First-principles data

When Cs2CaCd2S4 (space group C2/m) is calculated with PET-OMAD-S (machine-learned potential) (remark: without LO-TO splitting), the highest Γ-point phonon frequency is 291 1/cm.

When FeBiO4 (space group I41md) is calculated with GGA-PBEsol, the largest local spin magnetic moment μ_spin is 2.653 μB.

When NbLu2LiO6 (space group P2_1/c) (under biaxial strain of +1.6% in the (010) plane) is calculated with GGA-PBEsol, the CBM effective mass is 1.31 m_0.

We ran GGA-PBEsol on SnCdAg2SSe3 (space group Cm) and found that its average volume per atom is 26 A^3/atom.